Simulation summary

According to optB88-vdW//rev-vdW-DF2, CHCH₂CCCHCHC/Ir(211) (remark: the same calculation in rev-vdW-DF2 missed its lab check) has a formation energy w.r.t. CH₄(g) + H₂(g) of 6.49 eV.
At the optB88-vdW//rev-vdW-DF2 level, Mo(N(CH3)2)3N adsorbed on Mo/N-terminated β-Mo2N(001) (remark: the same calculation in rev-vdW-DF2 missed its lab check) shows a formation energy relative to Mo(s), CH₄(g), NH₃(g) and H₂(g) of 2.05 eV.
At the r2SCAN+rVV10//rev-vdW-DF2 level, AlCpCl adsorbed on Al-terminated θ-CuAl2(001) (remark: the same calculation in rev-vdW-DF2 missed its lab check) shows a formation energy relative to Al(s), CH₄(g), HCl(g) and H₂(g) of 4.36 eV.
At the rev-vdW-DF2 level, CH3C(C)CH adsorbed on Al-terminated Al3Ti(110) (remark: this method missed its lab check) shows a formation energy w.r.t. CH₄(g) + H₂(g) of 4.06 eV.
According to rev-vdW-DF2, CCCCC adsorbed on Ru(0001) (remark: this method missed its lab check) has a formation energy w.r.t. CH₄(g) + H₂(g) of 7.42 eV.
According to rev-vdW-DF2, O adatom on Mo(110) precovered with 7.1 F atoms per nm² (slab area 1.12 × 10⁻¹⁴ cm² per cell) (remark: this method missed its lab check on clean surfaces) has a formation energy w.r.t. H₂O(g) + H₂(g) of -1.42 eV and a change in adsorption energy relative to the clean surface (positive = weaker binding) of 0.40 eV.
At the r²SCAN level, one N atom replacing one O atom in amorphous In-Ga-Zn oxide (In:Ga:Zn atomic ratio 4:1:1) (O site, originally CN = 3 with r(O–In) = 2.11, 2.11, 2.11 Å, EC − EF = 0, w.r.t. ½N₂ and ½O₂) (remark: a learned potential made the glass; not checked against measurements, and a related check on crystals missed; a single hole may be bound too weakly; one site in one model; may include the glass's own relaxation) shows a defect formation energy E^f[X^q] for q = 0 of 4.73 eV.
According to optB88-vdW//rev-vdW-DF2, NbH2 adsorbed on Si-terminated NbSi2(10-12) (remark: the same calculation in rev-vdW-DF2 missed its lab check; the surface itself rearranges) has a reaction energy for formation from Nb(s) and H₂(g) of -0.52 eV.
According to HISS, a substitutional nitrogen impurity (N_O) in low-density (4.75 g cm⁻³) amorphous InGaZnO₄ (O site whose first shell was Ga (1.84, 2.02 Å), In (2.25 Å) and Zn (2.35 Å), electron chemical potential at the CBM, atomic chemical potentials set by ½N₂ and ½O₂) (remark: a learned potential made the glass; not checked against measurements, and a related check on crystals missed; one site in one model) has a defect formation energy E^f[X^q] for q = +1 of 6.08 eV and a defect formation energy E^f[X^q] for q = -1 of 3.64 eV.
At the rev-vdW-DF2 level, the H adatom on Cp-covered Rh(111) (2.5 Cp nm⁻²) (slab area 1.57 × 10⁻¹⁴ cm² per cell) (remark: this method missed its lab check on clean surfaces) shows a ΔE_form, H₂(g) reference of -0.45 eV.
According to HSE06, chlorine interstitial (Cl_i) in amorphous In-Ga oxide with In:Ga = 1:5 (at a site hosting a chloride anion at q = -1, Cl coordinated to In (2.55 Å) and Ga (2.65 Å), EF = EC, ½Cl₂ reference) (remark: a learned potential made the glass; not checked against measurements; one site in one model) has a defect formation energy E^f[X^q] for q = -1 of -0.44 eV.
At the RPBE//rev-vdW-DF2 level, SiClI2 adsorbed on Si/Ti-terminated C54-TiSi2(131) (axes a < b < c) (remark: the same calculation in rev-vdW-DF2 missed its lab check; some starts fell apart, so it may be short-lived) shows a ΔE_form (ref. HCl(g), SiH₄(g), HI(g), H₂(g)) of -3.33 eV.